First-principles data

The Si_i defect in MoSi2 in I4/mmm was studied in RPBE + transition-state theory with r2SCAN vibrations (remark: the same calculation in r2SCAN missed its lab check on diffusion in compounds), where its base-10 logarithm of the point-defect diffusivity (cm²/s) at 300 °C for migration within the basal plane equals -5.4.